- bilayer of GaSe-type GaInS2 (S-Ga-In-S from the bottom) on GaSe sliding from AbbA BccB to AbbA CaaC stacking, sites lettered from the bottom, anions in capitals, strained to a common lattice: HSE06-D3(BJ) on r2SCAN+rVV10 geometries (remark: not checked against measurements) change in the electrostatic potential step (vacuum above minus below) 10.0 mV, switchable 2D polarization (half the magnitude of the change in the vertical dipole per area) 0.044 pC/m
- bilayer of H-WSTe (S-W-Te from the bottom) sliding from AbA BaB to AbA CbC stacking, sites lettered from the bottom, anions in capitals: rev-vdW-DF2 (remark: not checked against measurements; rough, as the gap is nearly or fully closed) change in the electrostatic potential step (vacuum above minus below) -69.0 mV, switchable 2D polarization (half the magnitude of the change in the vertical dipole per area) 0.305 pC/m
- parallel bilayer of GaSe-type AlSe on HfSe2 sliding from AbC AbbA to AbC BccB stacking, sites lettered from the bottom, anions in capitals, strained to a common lattice: HSE06-D3(BJ) on r2SCAN+rVV10 geometries (remark: not checked against measurements) change in the electrostatic potential step (vacuum above minus below) -48.2 mV, switchable 2D polarization (half the magnitude of the change in the vertical dipole per area) 0.213 pC/m